{"compound": "clean C54-TiSi2(001) slab", "system": "surface Ti atom (bonded to 8 Si, and to F of the adsorbate; 0.1 Å above the adsorbate-free surface's top heavy atom; one of 3 alike) beside reacted SF6 (split into F3S (on Si) and 3 × F (on Ti)), adsorption density 0.64 nm⁻²", "method": "PBEsol ΔSCF on r²SCAN+rVV10 geometries", "remark": "its lab check passed, but had no case like this; the thin slab distorts; the surface is metastable, as it has a lower form; other products may be lower", "Ti 2p3/2 core-level shift with respect to the substrate line [eV]": 1.03}
{"compound": "bare, unpassivated (100) TiN", "system": "surface Ti atom (bonded to 5 N, and to O of the adsorbate; 0.1 Å below the adsorbate-free surface's top heavy atom; one of 2 alike) beside intact adsorbed MeSO3H, adsorption density 0.86 nm⁻²", "method": "PBEsol ΔSCF on r²SCAN+rVV10 geometries", "remark": "its lab check passed, but had no case like this; at best metastable, as a reacted form is lower", "Ti 2p3/2 core-level shift with respect to the substrate line [eV]": 0.04}